Bi2CoSnO6 in R-3m by r2SCAN+U+rVV10 => calculated density 8.28 g/cm³, energy above the lowest-energy combination of other phases 160 meV atom⁻¹
silicon(II) sulfide (SiS) in No. 63 by r2SCAN+rVV10 => calculated density 2.25 g/cm³, energy above the lowest-energy combination of other phases 76 meV atom⁻¹, cohesive energy (E_coh) 4.44 eV/atom [experiment: SiS (phase not stated): density 1.85 g/cm³]
Ca3NbO6 in P21 by DFT (r2SCAN) => calculated density 3.86 g/cm³, energy above the lowest-energy combination of other phases 83 meV atom⁻¹, cohesive energy (E_coh) 5.97 eV/atom
platinous oxide (PtO) in No. 62 by DFT (r2SCAN) => calculated density 14.43 g/cm³, cohesive energy (E_coh) 4.74 eV/atom [experiment: PtO (tetragonal, P42/mmc): density 14.1 g/cm³ (298 K)]
MgZrAs2Se6 in P-1 by r2SCAN+rVV10 => calculated density 5.04 g/cm³, energy above the lowest-energy combination of other phases 15 meV atom⁻¹, cohesive energy (E_coh) 3.83 eV/atom
BaZrSnO5 in No. 166 by DFT (r2SCAN) => calculated density 6.35 g/cm³, energy above the lowest-energy combination of other phases 56 meV atom⁻¹, cohesive energy (E_coh) 6.05 eV/atom
VSbP in No. 51 by r2SCAN+rVV10 => calculated density 5.95 g/cm³, energy above the lowest-energy combination of other phases 206 meV atom⁻¹, cohesive energy (E_coh) 4.17 eV/atom, electronic density of states at the Fermi level N(EF) 0.51 per eV per atom
Tm2S3 in Pnma by DFT (r2SCAN) => calculated density 7.00 g/cm³, energy above the lowest-energy combination of other phases 29 meV atom⁻¹ [experiment: density 6.83 g/cm³ (III, Sb2S3 type, single crystal, directly measured density)]